Calculated properties

* tetragonal As1 In1 S4 (I-4), using the InPS4 cell parameters: r²SCAN mean distance to the nearest neighbour 2.221 Å, mean distance from the As site to its 4 nearest neighbours 2.169 Å